Within DD-PBE0 on HSE06 geometries, Hf_Al-Si_Al in alpha-Al2O3 in R-3c (charge +1, spin 1/2, about C3 symmetry, nucleus: O with 1 Si at 1.68 Å and 3 Al at 1.91 to 2.10 Å, 1.68 Å from the atom with the most spin, mean of 3 alike) (remark: this charge is never the stable one) is found to have an isotropic hyperfine interaction with the oxygen-17 nucleus of -28.1 MHz, an axial component of the ¹⁷O hyperfine tensor, (A∥ − A_iso)/2 of -4.50 MHz, a ¹⁷O C_Q of -3.48 MHz and a site spin magnetisation (Voronoi-cell integration) of 0.025 electrons.
The point defect S_O in monoclinic ZrO2 (charge -1, spin 1/2, on the O site with 3 Zr at a mean 2.09 Å, about C1 symmetry, nucleus: O with 4 Zr at 2.15 to 2.28 Å, 2.15 Å from the atom with the most spin) was studied in HSE06, where its isotropic hyperfine interaction with the oxygen-17 nucleus equals 1.71 MHz, its axial component of the ¹⁷O hyperfine tensor, (A∥ − A_iso)/2 equals -5.87 MHz, its ¹⁷O C_Q equals -0.37 MHz, its electric field gradient asymmetry parameter equals 0.18, its site spin magnetisation (Voronoi-cell integration) equals 0.066 electrons and its local p-channel spin population (PAW-sphere projection) equals 0.012 electrons.
La_Hf-Li_i in monoclinic HfO2 (charge +1, spin 1/2, about C1 symmetry, nucleus: O with 1 Li at 2.02 Å, 2 Hf at 2.03 to 2.11 Å, 1 O at 2.13 Å and 1 La at 2.45 Å, 2.13 Å from the atom with the most spin) was studied in HSE06, where its isotropic hyperfine interaction with the oxygen-17 nucleus equals -57.1 MHz, its axial component of the ¹⁷O hyperfine tensor, (A∥ − A_iso)/2 equals -61.4 MHz, its ¹⁷O C_Q equals -5.47 MHz, its electric field gradient asymmetry parameter equals 0.33, its site spin magnetisation (Voronoi-cell integration) equals 0.365 electrons and its s contribution to the site's PAW-sphere spin magnetisation equals 0.009 electrons.